Calculated properties

At the r2SCAN meta-GGA level, Ti3Pd2Sn3 in P-62m shows a D(EF) with spin-orbit interaction of 0.51 per eV per atom.
At the r2SCAN meta-GGA level, Y2Pt3CuSi4 in P-4m2 shows a D(EF) with spin-orbit interaction of 0.36 per eV per atom and an atomization energy per atom with SOC of 5.66 eV per atom.
At the r2SCAN meta-GGA level, LaMgPtAl in C2/m shows a D(EF) with spin-orbit interaction of 0.56 per eV per atom and an atomization energy per atom with SOC of 4.43 eV per atom.
According to r2SCAN meta-GGA, Sc2FeSn6 in Cmmm has a D(EF) with spin-orbit interaction of 0.36 per eV per atom.
At the r2SCAN meta-GGA level, La12Fe6Bi in Im-3 shows a D(EF) with spin-orbit interaction of 0.83 per eV per atom.
According to r2SCAN meta-GGA, Mg2Rh3Sn2 in R3m has a D(EF) with spin-orbit interaction of 0.54 per eV per atom.
According to r2SCAN meta-GGA, NiRh3Ir3 in P6_3/m has a D(EF) with spin-orbit interaction of 1.36 per eV per atom and an atomization energy per atom with SOC of 5.60 eV per atom.
According to r2SCAN meta-GGA, TaNbNiPt in P4mm has a D(EF) with spin-orbit interaction of 0.51 per eV per atom and an atomization energy per atom with SOC of 6.32 eV per atom.
At the r2SCAN meta-GGA level, Y2Pt4GaAl3 in P-4m2 shows a D(EF) with spin-orbit interaction of 0.49 per eV per atom.
According to r2SCAN+rVV10, Ba5GaI5 in C2/m has a D(EF) with spin-orbit interaction of 0.21 per eV per atom.
According to r2SCAN+rVV10, Ba2YMgTe5 in Cmc2_1 has a D(EF) with spin-orbit interaction of 0.45 per eV per atom.
At the r2SCAN+rVV10 level, FeTa2S5 in Cmcm shows a D(EF) with spin-orbit interaction of 0.11 per eV per atom and an atomization energy per atom with SOC of 5.50 eV per atom.